First-principles data

According to r²SCAN+rVV10, the 180° ferroelectric domain wall parallel to (010) in the polar orthorhombic (Pca2_1) phase of ZrO2 (with the tetragonal pattern reversed and the polar layers shifted by half a cell, at -1% biaxial strain across the polar axis) (remark: not checked against measurements; the cell's two walls differ) has a γ_DW of 283.8 mJ/m², an energy barrier for collective wall migration by one step (O remains in its cation tetrahedron) of 352.6 mJ/m² and a critical field for rigid domain-wall motion at 0 K with oxygen remaining in its cation tetrahedron of 16 MV/cm.